First-principles data

GGA-PBEsol predicts that Rh$_{3}$Sn (100) in I4/mmm (4.0 Å film) has a surface energy γ of 2.03 J m⁻².